Relaxed structures from a DFT study of cyclo[C(CH)CCHCHCH] adsorbed on Si-terminated ZrSi2(021) (axes c < a < b)

They can include metastable forms and reference structures, such as a clean host or a free molecule. Learned potentials proposed many of the starting structures, and made any amorphous part.

A slab (C6H4Si36Zr18), relaxed in rev-vdW-DF2 with the first 30 atoms held:
64
Lattice="9.9472 0 0 -3.7619 9.2084 0 0 0 25" pbc="T T F"
Si 2.498 0.55 6
Si 4.559 3.619 6
Si 6.621 6.689 6
Si 7.399 1.712 6.352
Si -0.487 4.781 6.352
Si 1.575 7.851 6.352
Zr 9.669 0.187 7.045
Zr 1.783 3.256 7.045
Zr 3.845 6.326 7.045
Zr 4.782 1.242 7.301
Zr 6.844 4.311 7.301
Zr -1.041 7.381 7.301
Si -0.833 2.787 7.994
Si 1.229 5.856 7.994
Si 3.291 8.926 7.994
Si 2.007 0.879 8.345
Si 4.068 3.949 8.345
Si 6.13 7.018 8.345
Si 5.917 2.707 9.291
Si -1.969 5.777 9.291
Si 0.093 8.846 9.291
Si 8.756 0.8 9.642
Si 0.871 3.869 9.642
Si 2.932 6.939 9.642
Zr 3.141 2.345 10.335
Zr 5.202 5.414 10.335
Zr -2.683 8.484 10.335
Zr 6.14 0.33 10.591
Zr 8.202 3.4 10.591
Zr 0.316 6.469 10.591
Si 0.499 1.868 11.277
Si 2.572 4.97 11.274
Si 4.627 8.02 11.283
Si 5.448 3.045 11.635
Si -0.388 9.16 11.624
Si -2.478 6.109 11.656
Si 7.278 1.825 12.587
Si -0.652 4.887 12.601
Si 1.426 7.936 12.59
Si 2.251 2.939 12.863
Si -3.571 9.052 13.026
Si 4.317 5.984 13.081
Zr 4.619 1.368 13.554
Zr -1.257 7.516 13.614
Zr 6.637 4.461 13.669
Zr -0.332 2.531 13.935
Zr 1.655 5.526 13.901
Zr 3.733 8.627 13.859
Si 1.999 0.95 14.384
Si 3.876 3.869 14.484
Si 5.938 7.128 14.574
Si 7.057 1.96 14.922
Si -0.899 5.092 14.935
Si 1.19 8.13 14.922
C 1.202 1.814 15.793
C 2.506 4.112 15.764
C 1.485 3.123 16.241
H 0.493 1.25 16.419
C 2.315 5.268 16.56
H 2.988 6.124 16.576
C 0.799 3.748 17.352
C 1.276 5.025 17.526
H -0.011 3.272 17.902
H 0.939 5.745 18.271

A slab (C6H4Si36Zr18), relaxed in rev-vdW-DF2 with the first 30 atoms held:
64
Lattice="9.9472 0 0 -3.7619 9.2084 0 0 0 25" pbc="T T F"
Si 2.498 0.55 6
Si 4.559 3.619 6
Si 6.621 6.689 6
Si 7.399 1.712 6.352
Si -0.487 4.781 6.352
Si 1.575 7.851 6.352
Zr 9.669 0.187 7.045
Zr 1.783 3.256 7.045
Zr 3.845 6.326 7.045
Zr 4.782 1.242 7.301
Zr 6.844 4.311 7.301
Zr -1.041 7.381 7.301
Si -0.833 2.787 7.994
Si 1.229 5.856 7.994
Si 3.291 8.926 7.994
Si 2.007 0.879 8.345
Si 4.068 3.949 8.345
Si 6.13 7.018 8.345
Si 5.917 2.707 9.291
Si -1.969 5.777 9.291
Si 0.093 8.846 9.291
Si 8.756 0.8 9.642
Si 0.871 3.869 9.642
Si 2.932 6.939 9.642
Zr 3.141 2.345 10.335
Zr 5.202 5.414 10.335
Zr -2.683 8.484 10.335
Zr 6.14 0.33 10.591
Zr 8.202 3.4 10.591
Zr 0.316 6.469 10.591
Si 2.595 4.944 11.206
Si 0.503 1.883 11.278
Si 4.634 8.026 11.273
Si 3.34 0.008 11.667
Si 5.439 3.039 11.668
Si -2.491 6.096 11.672
Si 7.253 1.809 12.624
Si -0.651 4.889 12.598
Si 1.396 7.993 12.564
Si 2.272 2.948 13.013
Si 4.347 6.002 13.011
Si -3.62 9.076 12.967
Zr 1.661 5.613 13.641
Zr -1.328 7.573 13.588
Zr 4.577 1.392 13.679
Zr 6.646 4.447 13.714
Zr 3.704 8.569 13.847
Zr -0.358 2.5 13.873
Si 1.808 0.949 14.433
Si 3.927 4.04 14.505
Si 5.949 7.161 14.524
Si 7.049 1.915 14.972
Si -0.877 5.319 15.032
Si 0.939 8.095 14.989
C 2.211 6.904 15.65
C 0.747 4.781 15.827
C 1.985 5.53 15.986
H 3.205 7.27 15.988
C 1.006 3.451 16.384
C 3.052 4.537 16.357
H 0.224 2.713 16.594
C 2.328 3.32 16.732
H 3.891 4.874 16.979
H 2.799 2.436 17.159
